DFT results

r2SCAN+rVV10 gives a copper-for-iridium substitution (site 1 of 3) in La2TiIr4Ge3 in No. 21 (1-in-12 replacement) a density of states within about 0.4 eV of the Fermi level of 0.656 states/eV per atom.
HSE06 gives NaClF2(10-10) surface in No. 166 (6.5-Å-thick slab) a calculated band gap of 3.73 eV.
r2SCAN+SOC predicts that a neutral magnesium vacancy (next to 2 In and 10 Mg) in Mg14InBi in No. 187 (48-atom supercell, elemental reference states) (remark: doubtful: it includes the strain energy of another functional's geometry) has a formation energy of 0.62 eV.
PBEsol gives Cd2Hg2ZnTe5 in No. 119 an elastic constant C44 of 21.59 GPa, a Poisson's ratio (Hill average) of 0.340, a longitudinal speed of sound in a polycrystal of 3.083 km/s, a transverse speed of sound in a polycrystal of 1.516 km/s and an elastic Debye temperature of 158.1 K.
LDA predicts that a carbon-for-oxygen substitution (4-fold site) in post-perovskite magnesium metagermanate in No. 63 (1-in-30 replacement) (remark: doubtful: it includes the strain energy of another functional's geometry) has a substitution energy of 9.29 eV.
r2SCAN+D3(BJ) predicts that the (100) surface of CdVO3 in Pnma (7.1 Å film) has a magnetic moment of 0.20 μB per atom.
PBEsol predicts that a (100) slab of lead ferrotantalate (Pb2FeTaO6) in No. 87 (5.6-Å-thick slab) (remark: not the ground state) has a surface energy of 0.46 J/m².
HSE06 predicts that ZnHfN2(11-20) surface in No. 166 (9.9-Å-thick slab) has a surface energy of 1.25 J/m².
optB88-vdW gives a germanium-for-indium substitution (site 2 of 2) in YScIn2N4 in No. 12 (doped with 25% germanium) a calculated widest gap near the Fermi level of 1.125 eV and a calculated gap between filled and empty levels of 0.000 eV.
PBEsol gives a selenium-for-oxygen substitution (next to 1 Ti and 3 Zn) in dizinc titanate (Zn2TiO4) in No. 95 (1-in-16 replacement) a substitution energy of 3.64 eV.
PBEsol predicts that a silver-for-bismuth substitution in Sc4ZrNi2Bi in No. 69 (1-in-4 replacement) has a substitution energy of 1.25 eV.
PBEsol predicts that In5As2Sb3(11-20) surface in No. 166 (6.1-Å-thick slab) has a mean distance to the nearest neighbour of 2.836 Å, a distance between the film's outermost nuclei of 5.561 Å and a shortest distance between two atoms of 2.720 Å.
PET-OMAD-S (machine-learned potential) predicts that Pd2CuSn4 in No. 166 has a shear modulus (Hill average) of 27.68 GPa, a Young's modulus (Hill average) of 75.45 GPa, an elastic constant C11 of 117.8 GPa, an elastic constant C12 of 80.28 GPa, an elastic constant C13 of 70.22 GPa and an elastic constant C33 of 149.8 GPa.
r2SCAN gives neutral interstitial zinc in Rb2Zn3O4 in No. 15 (36-atom supercell, elemental reference states) a formation energy of 2.98 eV.
LDA gives Rb substituting for Ba (5-fold site) in Ba5Al6 in P-6m2 (1 in 15) a density of states within about 0.4 eV of the Fermi level of 0.669 states/eV per atom.
PBEsol gives SnSi3O8 in No. 115 an electron effective mass of 0.74 electron masses.
SOGGA11 gives a neutral oxygen vacancy (site 4 of 5) in NaBaScSi2O7 in No. 11 (24-atom supercell, elemental reference states) a formation energy of 5.15 eV.
r2SCAN gives Au4Ag2Cd2Sn in C2/m (remark: doubtful: the cell and its end members may not have kept one structure) an energy of mixing from Au4Ag2Cd3 and Au4Ag2Sn3 in the C2/m structure of 6.179 meV/atom.
mTASK predicts that scheelite-type scandium orthovanadate(001) surface (13.2-Å-thick slab) has an ionization energy of 8.06 eV.
r2SCAN+SOC gives a neutral zinc vacancy (8-fold site) in Sr3YZn4 in No. 123 (32-atom supercell, elemental reference states) (remark: doubtful: it includes the strain energy of another functional's geometry) a formation energy of 0.52 eV.
r2SCAN predicts that Pt4Ag2Se7S in C2 (far pair) has a shortest distance between the two S atoms of 4.390 Å.
r2SCAN predicts that a platinum-for-silver substitution in LaYAg2 in No. 225 (1-in-16 replacement) has a substitution energy of -2.01 eV.
r2SCAN+SOC gives neutral aluminum on the copper site in Hf3RhCu2Al3 in No. 157 (54-atom supercell, elemental reference states) (remark: doubtful: it includes the strain energy of another functional's geometry) a formation energy of -0.38 eV.
r2SCAN+rVV10 predicts that a (110) slab of lead zirconium oxide (PbZrO3) in No. 14 (8.7-Å-thick slab) has an electron affinity of 2.65 eV.
r2SCAN+D3(BJ)-ATM predicts that a molybdenum-for-vanadium substitution (site 2 of 3) in Ba2V3O9 in No. 4 (1-in-6 replacement) has a substitution energy of 1.82 eV.
HSE06 gives Sc2InS in No. 160 a calculated band gap of 0.00 eV.
SevenNet-0+D3(BJ) (machine-learned potential) gives a sheet of Hf2SnSSe5 in No. 8 (number of layers: 2) a cleavage energy of 0.38 J/m².
r2SCAN predicts that a niobium-for-tantalum substitution in TaIrCoAl in No. 99 (1-in-8 replacement) has a density of states within about 0.4 eV of the Fermi level of 0.582 states/eV per atom.
TM gives SrRuSn3 in No. 107 a density of states within about 0.2 eV of the Fermi level of 0.720 states/eV per atom.
HSE06 gives the (100) surface of GaAl4P2As3 in Imm2 (4.0 Å film) a calculated smallest direct gap of 2.878 eV.
r2SCAN gives MgRu2Al3(101) surface in No. 123 (11.7-Å-thick slab) a density of states within about 0.2 eV of the Fermi level of 0.426 states/eV per atom.
r2SCAN predicts that NaAg4Cl5(100) surface in No. 139 (7.7-Å-thick slab) has a surface energy of 0.38 J/m².